DFT results

AgCu2S4Sb (Pmn21), (110)-oriented surface; DFT-r2SCAN; ionisation energy 5.13 eV
MoO(PO4) (P4/n), (001) surface; r2SCAN+rVV10; ionisation energy 6.35 eV
calcium bromide CaBr4 (P-1), (111)-oriented surface; DFT-r2SCAN; ionisation energy 7.20 eV
AsInSe (Pbam), (100)-oriented surface; r2SCAN+rVV10; ionisation energy 5.50 eV
LaB2O4Cl (P-1), (001) surface; r2SCAN+rVV10; ionisation energy 8.27 eV
chromic iodide (P63/mcm), (10-10)-oriented surface; r2SCAN+U+rVV10; ionisation energy 6.06 eV
Mg4GeN4 (P-1), (111) surface; DFT-r2SCAN; ionisation energy 4.61 eV
calcium bismuth fluoride Ca2BiF (P21/c), (001)-oriented surface; r2SCAN+rVV10; ionisation energy 3.51 eV
calcium indium oxide Ca3In2O6 (Pbam), (010)-oriented surface; DFT-r2SCAN; ionisation energy 5.85 eV
iron thioaluminate (P-3m1), (0001)-oriented surface; r2SCAN+rVV10; ionisation energy 4.21 eV
vanadium antimonate (Pbcn), (110)-oriented surface; r2SCAN+rVV10; ionisation energy 6.88 eV
BLaO6W (P21), (001)-oriented surface; DFT-r2SCAN; ionisation energy 8.93 eV
BrDyMoO4 (P-1), (100)-oriented surface; DFT-r2SCAN (remark: 4f levels left out); ionisation energy 7.98 eV
zinc chromate(VI) (Cmcm), (011)-oriented surface, nonmagnetic calculation; DFT-r2SCAN; ionisation energy 7.96 eV
yttrium scandium nitride Y2ScN3 (P-3m1), (10-12)-oriented surface; r2SCAN+rVV10; ionisation energy 3.42 eV
Ga2SbAs (I-42d), (110) surface; r2SCAN+rVV10; ionisation energy 4.93 eV